First-principles data

1. monoclinic In₄As₂NSb (Pm, #6): PET-MAD-S 1.6 (machine-learned potential) (remark: doubtful: the cell and its end members may not have kept one structure) mixing energy relative to In₄As₃Sb and In₄N₃Sb in the Pmm2 structure 68.69 meV/atom